First-principles data

With r2SCAN, we obtain for polar orthorhombic (Pca21) Hf0.5Zr0.5O2 with Y on 3.12% of the cation sites, Ga on 3.12% of the cation sites and compensating vacancies on 1.56% of the O sites (stress-free, one quasi-random Hf15Zr15YGaO63 cell, single domain, axis 1 the long one and 3 along the polarization as counted from fluorite) (remark: not checked against measurements) a piezoelectric constant e33 of -1.14 C/m², a piezoelectric constant e31 of -1.61 C/m², a piezoelectric constant e32 of -1.46 C/m², a piezoelectric constant e15 of -0.22 C/m² and a piezoelectric constant e24 of 0.71 C/m².

Calculations on Y incorporated on the Hf sublattice (Y_Hf) in o-HfO2 [Pca2_1] (optimal growth conditions for doping, Y at -8.42 eV and Hf at -9.15 eV on a chemical-potential scale where the pure elements are 0) with r2SCAN with HSE06 band edges (remark: not checked against measurements) yield a formation energy with Fermi level at valence band top (charge +1) of 1.65 eV, a formation energy with Fermi level at valence band top (charge -1) of 2.81 eV and a formation energy with Fermi level in mid gap of -0.23 eV.

With rev-vdW-DF2, we obtain for solid Ga(C9H22N3Si)(Me)2 (C9H22N3Si has SMILES [CH2-][Si](C)(C)C1N(C)CN(C)CN1C) (molecular solid, P21/c, 4 f.u. per primitive cell) a density of 1.286 g/cm³ and a lattice constant along the unique axis of 19.371 Å.

Calculations on the unimolecular decomposition of RuH2F(g) to RuH2(g) and F(g) with ωB97M-V//ωB97X-D3(BJ) (remark: not checked against measurements; a species has a lower, rearranged form) yield a bond dissociation energy at 0 K of 4.20 eV.

Calculations on CaCu4In [F-43m] with r2SCAN with spin–orbit coupling + Boltzmann transport (remark: the same calculation in r2SCAN missed its lab check) yield an electron mean free path at 295 K, as ρλ over the phonon-limited resistivity of 8.12 nm and a current-weighted electron mean free path at 295 K of 9.25 nm.

With r2SCAN+rVV10, we obtain for one Cr atom on free-standing graphene with a single C vacancy, at 6% biaxial tension (remark: this method missed its lab check) a binding energy (at its deepest site, against the free atom, positive if bound) of 7.05 eV, an energy relative to the free atom (at the transition state for passing through) of -5.96 eV, an energy relative to bulk Cr (at its deepest site) of -3.30 eV, an energy relative to bulk Cr (at the transition state for passing through) of -2.21 eV, an energy relative to an adatom on the pristine sheet (at its deepest site) of -6.25 eV and an energy relative to an adatom on the pristine sheet (at the transition state for passing through) of -5.17 eV.

With HSE06 on r2SCAN+rVV10 geometries, we obtain for Al substituting for Hf paired with an O vacancy at the 180° domain wall on (010) in polar orthorhombic (Pca2₁) Hf0.5Zr0.5O2 (opposite sign of tetragonal distortion in the two domains, no polar-layer offset, local Pbca structure, cations layered along [001], defect of charge +1 at fractional coordinates (0, 0, 0) and (0.25, -0.25, -0.25) of the paraelectric parent, 3-coordinated oxygen site, wall area 53 Å² per defect, oxygen crosses the cation plane as the wall moves) (remark: not checked against measurements) a barrier for the same area of wall without the defect of 0.849 eV.

With ωB97X-D3(BJ), we obtain for gaseous SiMe3(O2CH)⁻ (doublet, anion of: (formato)trimethylsilane) (remark: the ion is at best metastable) a smallest C-Si-O angle of 90 degrees, a largest C-Si-O angle of 164 degrees and a O-Si-O angle of 71 degrees.

Calculations on the aqueous conversion of [Cd(OH)(H2O)5]⁺ (octahedral, singlet) to [Cd(OH)(H2O)3]⁺ (tetrahedral, singlet) (balanced by liquid water) with LC-ωPBE-D3(BJ)/SMD//B3LYP-D4 with no outer waters (remark: not checked against measurements) yield a standard Gibbs energy change at 25 °C of 1.0 kJ/mol.

Calculations on Ti-doped m-HfO2 (P21/c), 12.5 cat% Ti (polar-phase (111) in-plane lattice, ε_∥ = +2%, this phase in its lowest-energy epitaxial orientation, single quasirandom Hf28Ti4O64 supercell) with r2SCAN+rVV10 yield a mean Born effective charge of Ti of 5.15 e, a mean Born effective charge of Hf of 5.22 e and a mean Born effective charge of O of -2.60 e.

With r2SCAN+rVV10, we obtain for an O atom (bonded to C, and to Si of the surface; O-C 1.20 Å, O-surface Si 1.95 Å) of intact adsorbed W(CO)6 on adsorbate-free Si(100) with buckled Si-Si dimers in a p(2×2) arrangement (0.85 nm⁻² coverage) (remark: at best metastable, as a reacted form is lower) a height above the adsorbate-free surface's top heavy atom of 1.3 Å.

With PBE0-D3(BJ)//ωB97X-D3(BJ), we obtain for the gas-phase dissociative electron attachment e⁻ + Se(OH)(OEt) → Se(OH)⁻ + OEt (remark: not checked against measurements; a structure keeps a stray imaginary mode) a thermochemical threshold energy at 0 K of 0.61 eV.

Calculations on a C atom (in C2F3O2; bonded to 2 O and C) of reacted CF3COOH (split into C2F3O2 (on Ir) and H (on O)) on Ir(111)-(2×2) with 0.25 ML of O in fcc sites (0.98 nm⁻² coverage) with PBEsol ΔSCF on r2SCAN+rVV10 geometries (remark: not checked against measurements; other products may be lower) yield a core-level C 1s binding-energy shift (relative to C bonded to 2 O and C in gaseous CF3COOH, after adding the adsorbate-free surface's work function) of -3.20 eV.

Calculations on a free pair of neutral oxygen and tantalum atoms (lowest-lying state found, measured from the free-atom dissociation limit) with scalar-relativistic PBE0 (remark: not checked against measurements) yield an interaction energy (0.5 Å apart) of 853.9 eV, an interaction energy (0.6 Å apart) of 465.2 eV and an interaction energy (0.7 Å apart) of 257.1 eV.

With r2SCAN, we obtain for Al3Sc [Pm-3m] (remark: not checked against measurements) a bulk ballistic conductance per area at 300 K (along [011]) of 0.571 ×10¹⁵ S/m².

Calculations on the reaction O-H* + HfCp2Me2 → O-Hf(C5H5)2Me* + CH4 (HfCp2Me2 = bis(cyclopentadienyl)dimethylhafnium) on a-TiO2 with a surface OH coverage of 4.1 per nm² (10 Pa gas pressure, 1.46 nm² cell) with transition-state theory on optB88-vdW//r2SCAN+rVV10 (remark: not checked against measurements; one patch of a glass that a learned potential made) yield a Arrhenius activation energy of desorption of the gaseous product (250 °C) of 0.21 eV and a log10 of the rate constant of desorption of the gaseous product in s⁻¹ (250 °C) of 10.9.

With LAK on r2SCAN geometries, we obtain for an O atom (bonded to 2 In and 2 Zn; 2.69 Å from the defect) at an O vacancy holding one H (charge -1; as H on metal; the missing O was bonded to 1 In and 2 Ga; nearest metals Ga at 1.5 Å, Zn at 1.6 Å, Zn at 2.3 Å, Ga at 2.5 Å and Ga at 3.0 Å) in amorphous InGaZnO4 (remark: such values missed their lab check; a learned potential made the glass; metals trap two of the electrons, and in HSE06 such forms are almost never as stable as charge +1) a quadrupole coupling C_Q of ¹⁷O of 2.32 MHz.

Calculations on an orthorhombic (Pca2_1) Hf0.5Zr0.5O2(111) ferroelectric capacitor with Ru(0001) electrodes at zero bias (6 cation planes thick, ordered alloy, hcp Ru strained to fit the film, abrupt single-domain model, polarization counted from cubic fluorite, with Al in place of all the outermost cations and 1/2 O removed for each outermost cation at its top interface, polarized away from the top interface) with RPBE on r2SCAN+rVV10 geometries (remark: not checked against measurements) yield a shift of the top interface's electron barrier from the stoichiometric interface's of 0.12 eV.

Calculations on Co on Al's site in CuAl2 [I4/mcm] with PBEsol on r2SCAN geometries yield a magnetic moment of Co of 0.0 μB.

With HSE06 on r2SCAN geometries, we obtain for an O atom (bonded to 3 In and 1 Ga; to 2 In and 1 Ga without the defect; 2.71 Å from the defect) at interstitial H (charge -1; as H on metal; nearest metals In at 1.9 Å, In at 2.0 Å, Ga at 2.8 Å, Ga at 3.0 Å and In at 3.3 Å) in a-InGaZnO (In:Ga:Zn = 2:2:1) (remark: such values missed their lab check; a learned potential made the glass; usually not the lowest form at this charge) a quadrupole coupling C_Q of ¹⁷O of -2.38 MHz.

Calculations on H2O adsorbed on AlN(10-10), with one OH on each top Al and one H on each top N (coverage 1.08 per nm², intact) with r2SCAN+rVV10 (remark: the surface is metastable, as it has a lower form) yield a net Bader charge on the adsorbate of -0.02 e and a vacuum level shift on adsorption of -0.21 eV.

With LC-ωPBE-D3(BJ)/SMD//B3LYP-D4, we obtain for the aqueous cleavage of the Ge-Si bond of Ge(GeH3)2(OH)-SiH3 (a cluster model of SiGe) by water (3 further explicit waters, in pure water, direct path with no adduct) (remark: this method missed its lab check) a Gibbs energy of the reactant complex relative to the separated reactants (25 °C) of 14.2 kJ/mol, a Gibbs energy of the transition state relative to the separated reactants (Ge-O forms, Ge-Si breaks and H transfer, 25 °C) of 177.2 kJ/mol and a Gibbs energy of the product complex relative to the separated reactants (25 °C) of 2.4 kJ/mol.

With r2SCAN+rVV10, we obtain for Ru single atom + V_Se(top) in free-standing 1H-MoSe2 monolayer (in its adsorbed configuration, reached from the upper face) a Bader charge of Ru of 0.01 e, a Hirshfeld moment of Ru of 1.85 μB, a net spin moment of 2 μB and a shortest Ru-Mo distance of 2.61 Å.

Calculations on a free-standing (01-11) film of 6 cation layers cut from hexagonal (P-3m1) La2O3 (indexed on a 3.9 × 3.9 × 6.1 Å cell, 2×1 cell, with 1 H2O taken up on each face per 55 Å² cell) with one-shot HSE06 on r2SCAN+rVV10 orbitals and geometries (remark: not checked against measurements) yield an energy relative to the bulk hexagonal (P-3m1) phase and free H2O at 0 K of 60.1 meV per cation.

With HSE06, we obtain for a Ge vacancy paired with a Ge vacancy (V_Ge–V_Ge) in diamond-cubic Ge [Fd-3m] (at the measured lattice, charge -1, spin 1/2, about Cs symmetry, nucleus: Ge with 3 Ge at 2.47 to 2.49 Å, 4.39 Å from the atom with the most spin) (remark: this charge is never the stable one; may be spin-contaminated) a net spin on the atom (in its Voronoi cell) of -0.197 electrons, a net s spin on the atom (in its PAW sphere) of -0.034 electrons, a net p spin on the atom (in its PAW sphere) of -0.088 electrons and a net d spin on the atom (in its PAW sphere) of 0.001 electrons.

Calculations on Ga on Si's site next to interstitial H in 4H-SiC [P63mc] (4H polytype, charge 0, C1 symmetry, local vibrational mode: the highest of 3, mainly a stretch of C-H) with r2SCAN yield a share of the mode's kinetic energy (on the defect's H) of 0.93, a share of the mode's kinetic energy (on a C 1.10 Å from the defect's H) of 0.07 and an angle of the motion from the c axis (for the defect's H) of 86 degrees.

With r2SCAN, we obtain for a freestanding 0.78 nm thick membrane with (111) surface orientation, made of cubic IrAl [Pm-3m] (9-layer slab, Al-terminated on both sides) a density of states at the Fermi level of 0.379 states/(eV atom).

Calculations on a free-standing [001] NW (diameter 0.42 nm) of orthorhombic IrSi [Pnma] (6 atoms/cell, cell formula Ir3Si3) with PBEsol on rescaled r2SCAN geometries (remark: partly reconstructed from the ideal cut) yield a largest atomic magnetic moment of 0.32 μB, a lowest atomic magnetic moment (negative if opposed to the largest) of 0.01 μB and a net sum of the atomic magnetic moments (per 6-atom cell) of 0.70 μB.

Calculations on the etch step (*O)2(*S)SiF + H2O(g) → (*O)(*S)SiF(OH) + *OH (H2O breaking the Si-O back bond; S in place of one of the site's O neighbours) on SiO2(101) (α-cristobalite) with a surface hydroxyl density of 4.9 nm⁻² in the form of single silanols (simulation cell with a 1.63 nm² cross-section parallel to the surface) with ωB97M-V//r2SCAN+rVV10 (remark: not checked against measurements) yield an adsorption energy before reaction (negative if bound) of -0.60 eV, a reaction energy (from the separated reactants to the product) of 0.36 eV and a reaction energy (from the separated reactants to the product, at the best site found) of -0.13 eV.

With optB86b-vdW, we obtain for an AlS/α-In2Se3 heterostructure (GaSe-type monolayer on polar monolayer) (2×2 on √3×√3 cells, rotated by 30°, the polar layer strained to fit, as the polar layer's dipole switches from away from GaSe-type AlS to toward it) (remark: not checked against measurements) a change in energy of 0.51 meV/Å², a change in the electrostatic potential step (vacuum above minus below) of 2.213 V, a change in the conduction band offset (GaSe-type AlS's edge minus the polar layer's) of -1.056 eV and a change in the mean electrostatic potential at GaSe-type AlS's atoms relative to the polar layer's of 1.075 V.

With PBEsol ΔSCF on r2SCAN+rVV10 geometries, we obtain for a surface N atom (bonded to H and Si, and to Si of the adsorbate; donating an H bond to N; level with the adsorbate-free surface's top heavy atom) beside the adsorbed product of the step N-H* + Si2Cl6 → N-Si(SiCl3)Cl2* + HCl (SiCl3 = trichlorosilyl) on Si3N4(0001) (β phase, NH2: 6.0 nm⁻², NH: 6.0 nm⁻²) (0.67 nm⁻² coverage) (remark: its lab check passed, but had no case like this; the product may have lower forms) a core-level N 1s binding energy (from the vacuum level of the adsorbate-free surface, calibrated to one measured line) of 401.80 eV and a core-level N 1s binding-energy shift (relative to the substrate's own line) of 1.25 eV.

Calculations on an In atom (neighbours O at 2.12, 2.12, 2.13 and 2.18 Å; H at 1.80 Å; nearest metal Ga at 3.12 Å; 1.8 Å from the defect) at interstitial H (charge -1; as H on metal; nearest metals In at 1.8 Å, In at 2.0 Å, Ga at 2.8 Å, In at 3.0 Å and Ga at 3.1 Å) in indium gallium oxide (amorphous, 3 In per 1 Ga) with r2SCAN (remark: such values missed their lab check, which had only other elements; a learned potential made the glass; usually not the lowest form at this charge) yield a quadrupole coupling C_Q of ¹¹⁵In of 243 MHz and a field-gradient asymmetry η of 0.83.